Calculated properties

Cs2NiAuO4 (space group P-1) was studied in r2SCAN+U, where its crystal density equals 5.19 g/cm³ and its energy relative to the most stable decomposition products equals 0 meV atom⁻¹.
Within HSE06 hybrid DFT, PbCaF<sub>6</sub> (space group Fm-3m, cubic) is found to have a theoretical lowest direct bandgap of 6.04 eV.
Ba3Hf2O7 (space group I4/mmm) was studied in the Bethe-Salpeter equation (on r2SCAN's bands), where its BSE binding energy of the lowest singlet exciton equals 0.416 eV and its singlet–triplet energy gap ΔE<sub>ST</sub> equals 19.4 meV.
TiCrO<sub>3</sub> (space group Cc, monoclinic) was studied in r2SCAN+U+rVV10 (remark: the magnetic order is undecided), where its maximum local magnetic moment equals 2.36 μB, its μ_0M_s equals 0.46 T and its E(lowest non-FM order) − E(FM) equals -42 meV per magnetic atom.